DFT results

Q: What does PBE give for trigonal NiCa9 (#164)?
A: The net moment is 0.00 μB/atom.

Task: estimate the r²SCAN result for orthorhombic Ga2Ca3P4 (#58).
Answer: net moment 0.00 μB/atom